Compound	Space group	Method	Lowest direct band-to-band transition energy minus band gap in DD-r2SCANH [eV]
AsGaTeZn	Pmn21	DD-r2SCANH with spin-orbit coupling	0.00
Hg2Nb2O7	Fd-3m	DD-r2SCANH with spin-orbit coupling	0.61
CaCl6In4	P4/mnc	DD-r2SCANH with spin-orbit coupling	0.01
NbSBr	R3m	DD-r2SCANH with spin-orbit coupling	0.02
CNNaO	R3m	DD-r2SCANH	0.20
Li2S3Si	Cmc21	DD-r2SCANH	0.23
alpha-ILiO3	-	DD-r2SCANH with spin-orbit coupling	0.02
Br3Lu2O3Sb	C2/m	DD-r2SCANH with spin-orbit coupling	0.58
beta-MgO4S	-	DD-r2SCANH	0.06
C2CsCu	P42/mmc	DD-r2SCANH with spin-orbit coupling	0.00
O4PbS	I-42m	DD-r2SCANH with spin-orbit coupling	0.00
Ba2Cl6Mg	Fm-3m	DD-r2SCANH with spin-orbit coupling	0.00
Hf2LuO8Ta	Fmm2	DD-r2SCANH with spin-orbit coupling	0.14
KHP2O6	C2	DD-r2SCANH	0.00
B2F2Li2O3	Ccc2	DD-r2SCANH	0.30
CsK2Sc(PO4)2	P-3m1	DD-r2SCANH with spin-orbit coupling	0.16
Ca3MgSi2O8	P21/c	DD-r2SCANH	0.04
AlCs2F6Li	Fm-3m	DD-r2SCANH with spin-orbit coupling	0.02
Li4Pt5O12	P-1	DD-r2SCANH with spin-orbit coupling	0.02
PtBrCl	P-1	DD-r2SCANH with spin-orbit coupling	0.35
K2NiF4-type F4MgRb2	I4/mmm	DD-r2SCANH with spin-orbit coupling	0.10
Rb2LiLaBr6	Fm-3m	DD-r2SCANH with spin-orbit coupling	0.00
anti-K2NiF4-type OSb2Sr4	-	DD-r2SCANH with spin-orbit coupling	0.14
AlLa2LuO6	C2/m	DD-r2SCANH with spin-orbit coupling	0.18
Bi2O6Sr	P-31m	DD-r2SCANH with spin-orbit coupling	0.11
I6LaNa3	C2	DD-r2SCANH with spin-orbit coupling	0.24
CsHO6P2	C2	DD-r2SCANH with spin-orbit coupling	0.00
NaBeP	P4/nmm	DD-r2SCANH	0.07
tetragonal H2LiN	-	DD-r2SCANH	0.19
ordered In0.75Ga0.25Br	Pmm2	DD-r2SCANH with spin-orbit coupling	0.50
LiCuF4	P21/c	DD-r2SCANH with spin-orbit coupling	0.17
F6PdTl2	Fm-3m	DD-r2SCANH with spin-orbit coupling	0.00